Simulation summary

Q: What does r2SCAN+rVV10//rev-vdW-DF2 give for the reaction Si(CH3)(OC(CF3)(CHC(CF3)(O)))* → hfac* + SiCH3* on Cu(111) (hfac: hexafluoroacetylacetonate) (remark: the same calculation in rev-vdW-DF2 missed its lab check)?
A: The energy barrier for the surface reaction from the adsorbed initial state is 0.80 eV.

Q: What does r2SCAN ΔSCF on r2SCAN+rVV10 geometries give for a surface Ru atom (bonded to H, O and 9 Ru; 1.1 Å below the adsorbate-free surface's top heavy atom; one of 2 alike) beside the adsorbed product of the step N2H4 → NHNH2* + H* (N2H4 dissociates at a bond to H) on Ru(0001) with one hcp-bound O atom per four top-layer Ru atoms (2×2 periodicity) (at a coverage of 0.99/nm²) (remark: the product may have lower forms)?
A: The Fermi-referenced Ru 3d5/2 XPS binding energy calibrated to a single measured peak is 280.07 eV, the binding energy offset of the ruthenium 3d5/2 photoemission peak from the substrate's own peak is 0.08 eV, the initial-state term of ΔEB(Ru 3d5/2) relative to the substrate line is 0.15 eV and the final-state component of the Ru 3d5/2 CLS (referenced to the substrate line) is -0.07 eV.